Computed values

WC gives a neutral N$_{i}$ center in Ni$_3$CoSi$_8$ (space group Cmmm, #65) (24-atom supercell, elemental reference states) (remark: doubtful: it includes the strain energy of another functional's geometry) a formation energy of 1.6 eV.